Within HISS, C on Si's site next to Sb on Si's site in diamond cubic Si (Fd-3m) (net spin 0 μB at charge +1 and 1 μB at charge 0) (remark: the pair isn't bound at some charges; such values missed their lab check) is found to have a vertical defect-to-conduction-band transition energy, initial charge 0 of 0.92 eV and a vertical emission energy for radiative capture of a hole by the defect in charge state 0 of 0.51 eV.
Si replacing Y in cubic Y2O3 (6-fold O-coordinated Y site, mean distance 2.28 Å, total magnetic moment 1 μB for q = +2 and 0 μB for q = +1) was studied in r2SCAN (remark: the host also self-traps holes; such energies were too low in their lab check), where its vertical optical ionization energy, hole to the valence band, initial charge state +2 equals 1.12 eV.